When an isolated Ar⁰–In⁰ atom pair (positive sign corresponds to δ+ on In, lowest electronic state obtained) is calculated with scalar-relativistic r2SCAN, the dipole moment μ at an interatomic distance of 2 Å is -3.88 D, the dipole moment μ at an interatomic distance of 2.2 Å is -3.14 D, the dipole moment μ at an interatomic distance of 2.4 Å is -2.44 D, the dipole moment μ at an interatomic distance of 2.6 Å is -1.83 D, the dipole moment μ at an interatomic distance of 2.8 Å is -1.34 D and the dipole moment μ at an interatomic distance of 3 Å is -0.96 D. When shear displacement of 1/2[1-10] across the (110) slip plane in hafnium mononitride (space group No. 225) (εzz = −3% (z ∥ plane normal), enthalpy at the corresponding fixed σzz) is calculated with r2SCAN (remark: not checked against measurements), the unstable stacking fault energy γ_usf with relaxation only normal to the slip plane is 2006 mJ/m², the normalized displacement at the GSFE curve maximum, with atoms relaxed only normal to the fault plane is 0.38 and the peak restoring shear stress from the GSFE curve, normal-only relaxation is 32.20 GPa. We ran transition-state theory with Eckart tunneling on PW6B95-D3(BJ)//ωB97X-D3(BJ) on the gas-phase ligand exchange Co(acac)2 + BH3 → CoH(acac) + BH2OC(CH3)(CHC(CH3)(O)) (acac: acetylacetonate) (remark: not checked against measurements) and found that its log10(k∞/cm³ molecule⁻¹ s⁻¹) at 100 °C is -15.8, its log10(k∞/cm³ molecule⁻¹ s⁻¹) at 200 °C is -15.3, its log10(k∞/cm³ molecule⁻¹ s⁻¹) at 300 °C is -15.0 and its log10(k∞/cm³ molecule⁻¹ s⁻¹) at 400 °C is -14.7. When the band of the torsion of OH bonded to Sn (3 modes per cell) on hydroxylated rutile SnO2(110), with 4.7 terminal OH and 4.7 bridging OH per nm² (cell covering 1.3 square nanometres) is calculated with r2SCAN+rVV10 (remark: not checked against measurements), the IR intensity per cell with the field normal to the surface is 24 km/mol. We ran HSE06 on a C_{Al} center in α-aluminum oxide (defect charge +1, C relaxes away from the ideal site) and found that its carbon–oxygen separation (3 closest O atoms neighbouring C or its initial position) is 1.29 angstrom, its longitudinal force constant between C and each of the 3 nearest O atoms neighboring it or its starting site is 32.0 eV/Å², its interatomic distance between C and the 4th through 6th closest of the oxygen atoms adjacent to it or to its unrelaxed position is 2.76 angstrom and its C–O stretching force constant for the 4th to 6th nearest O among the neighbors of C and of its initial site is -1.0 eV/Å². We ran rev-vdW-DF2 on the dissociation of adsorbed N2H4 into 2 adsorbed NH2 on Ru(0001) at an acac precoverage of 1.9 nm⁻² (1.59 nm² cell, acac: acetylacetonate) (remark: not checked against measurements) and found that its ΔE of reaction with adsorbates at infinite separation is -1.07 eV. We ran ωB97M-V//ωB97X-D3(BJ) on ion-pair production in the gas phase (e + SiCl2 → SiCl⁺ + Cl⁻ + e) (remark: not checked against measurements) and found that its thermochemical threshold at 0 K is 8.08 eV. When SiBr3Cl adsorbed on Si-terminated tetragonal WSi2(112) is calculated with rev-vdW-DF2, the change in zero-point energy upon adsorption is 0.02 eV, the net Bader charge of the adsorbate is -0.03 e, the ΔΦ upon adsorption (1 adsorbate per 1.24 nm²) is -0.08 eV and the highest harmonic wavenumber of the adsorbate is 562 cm^-1. We ran HSE06 on an O vacancy near the interface of a Hf0.5Zr0.5O2 and SiO2 bilayer on Si(001), Hf0.5Zr0.5O2 outermost (2.3 Å into the amorphous SiO2 from interface 3, the second interface of SiO2 with Hf0.5Zr0.5O2, at a site bonded to 2 Si) (remark: one site in one model; one charge is only metastable; not converged with the cell's size; this method missed its lab check) and found that its +1/0 trap level above the silicon valence band edge is -1.02 eV, its trap level depth Ec − Et for the +1/0 transition, relative to Ec of silicon is 2.14 eV, its (+1/0) charge transition level above the a-Hf0.5Zr0.5O2 VBM is 2.27 eV, its trap level (+1/0) below EC of a-Hf0.5Zr0.5O2 is 3.04 eV, its (+1/0) charge transition level above the a-SiO2 VBM is 2.81 eV and its trap level (+1/0) below EC of a-SiO2 is 4.66 eV. When the gas-phase dissociative ionization e⁻ + GaH(OtBu) → GaH⁺ + OtBu + 2 e⁻ is calculated with ωB97M-V//ωB97X-D3(BJ) (remark: not checked against measurements), the thermochemical threshold at 0 K is 10.78 eV. When the gas-phase dissociation Zr(OtBu)2 → Zr(OtBu) + OtBu is calculated with PBE0-D3(BJ)//ωB97X-D3(BJ) (remark: not checked against measurements), the bond strength (BDE, 0 K) is 5.03 eV. We ran rev-vdW-DF2//r2SCAN+rVV10 on the removal of one surface atom as SiF4(g) on F-substituted α-cristobalite SiO2(101) (4.9 F/nm² before substitution, 0.6 O/nm² removed, 2 F added per O removed) (simulation cell with a 1.63 nm² cross-section parallel to the surface) (remark: not checked against measurements; an upper bound) and found that its E_removal (easiest site found, any ligands from the surface) is 4.64 eV. We ran PBEsol + defect scattering theory on AlPt (space group No. 198) (remark: not checked against measurements; this defect holds the excess only below a site fraction of about 3e-07 at 400 °C; only the initial slope, as a whole at.% may add far less; spin-orbit coupling would change it) and found that its residual resistivity per at.% excess Al in the dilute limit, with Pt vacancies as the compensating defect is 77.2 μΩ-cm. We ran LC-ωPBE-D3(BJ)/SMD//B3LYP-D4 on F⁻-assisted hydrolysis of the Si–O bond in Si(OH)3-OSi(OH)3 (SiO2 cluster model) in aqueous solution (1 M etchant, 3 more waters treated explicitly, associative channel) (remark: this method missed its lab check) and found that its reactant-complex free energy at 25 °C, referenced to the free reactants is -4.7 kJ/mol, its ΔG(INT) vs. separated reactants (adduct, 25 °C) is 59.3 kJ/mol, its Gibbs free energy of TS2 (Si–O bond cleavage with H transfer) relative to the separated reactants at 25 °C is 62.0 kJ/mol and its relative Gibbs energy of the post-reaction complex (25 °C, separated reactants as zero) is 1.0 kJ/mol. We ran ωB97M-V//ωB97X-D3(BJ) on rearranged MoH3⁺ → MoH2 + H⁺ (gas phase) (remark: not checked against measurements) and found that its dissociation energy at 0 K is 8.41 eV. When the gas-phase reaction NbH3Cp2 → NbHCp2 + H2 is calculated with r2SCAN-D4//PBE0-D3(BJ) (remark: not checked against measurements), the enthalpy of reaction at 298 K is 89.9 kJ/mol. When the reaction H(g) + CH3* → CH2* + H2(g) (abstraction by a radical) at a surface C atom on otherwise H-covered diamond(001)-2×1 (H* on an C next to the site, 1.01 nm² cell) is calculated with HSE06-D3(BJ)//r2SCAN+rVV10 (remark: r2SCAN+rVV10 missed its lab check on barriers), the Ea from the adsorbed state is 0.29 eV, the transition state energy with respect to the isolated reactants is 0.29 eV, the reverse activation energy from the adsorbed products is 0.48 eV and the overall reaction barrier, maximum energy rise from any state to a subsequent state, including product desorption is 0.29 eV. We ran PBEsol on the band of the bend of NH bonded to two Si (the lower in wavenumber of 2 such; one mode per cell) at the reacting site before the step N-H* + SiMe3Cl → N-SiMe2Cl* + CH4 on β-Si3N4(0001) with 6.0 NH2/nm² and 6.0 NH/nm² (cell covering 1.5 square nanometres) (remark: not checked against measurements; less sure, as it couples to atoms that were held; rough, from few k-points) and found that its in-plane IR intensity per cell (x + y) is 32 km/mol. We ran ωB97M-V/SMD//B3LYP-D4 on the fifth transition state in the aqueous cleavage of the Si-N bond of Si(NH2)3-N(SiH3)2 (a cluster model of silicon nitride) by H2SO4 (3 further explicit waters, etchant at 1 mol/L, its parts already together, associative path; at this point: 2 H transfers) and found that its WBI of the Si–N bond to the leaving group is 0.45, its q_IAO(central Si) is 1.70 e and its IAO partial charge of the leaving nitrogen atom is -1.09 e. We ran PBEsol on wurtzite Al0.67Sc0.33N doped with 16.7% B on the cation sites (cell and ions relaxed to zero stress, one Al24Sc16B8N48 SQS cell, single ferroelectric domain) (remark: the same calculation in r2SCAN+rVV10 missed its lab check) and found that its d33 piezoelectric coefficient is 28.4 pm/V, its d31 piezoelectric coefficient is -10.0 pm/V, its d15 piezoelectric coefficient is -2.2 pm/V and its effective thin-film piezoelectric constant d33,f, clamped in plane, along c is 14.79 pm/V. We ran ωB97M-V/SMD//B3LYP-D4 on the aqueous cleavage of the B-N bond of B(OH)2-NHB(NH2)2 (a cluster model of boron nitride) by H3PO4 (1 M etchant, 3 more waters treated explicitly, associative channel) (remark: this method missed its lab check) and found that its electronic energy ΔE of the product complex referenced to the free reactants is -94.8 kJ/mol. When gaseous RuOF3 (name: trifluorooxoruthenium) is calculated with ωB97X-D3(BJ), the ∠(F–Ru–O)_max is 122 degrees. We ran r2SCAN+rVV10 on a single Nb atom on free-standing graphene with a three-atom vacancy (at the relaxed adatom position) and found that its atoms-in-molecules (AIM) charge on Nb is 1.74 e, its Hirshfeld spin moment of Nb is 0.85 Bohr magnetons, its net spin magnetization is 1 Bohr magnetons and its shortest Nb–C distance d_min is 2.03 angstrom. We ran HSE06 on wurtzite-type AlN with Sc substituting 25% of the cations in c-axis-oriented columns (supercell of Al36Sc12N48, σij = 0 for all components) and found that its a lattice parameter is 3.221 angstrom and its cell length c is 4.996 angstrom.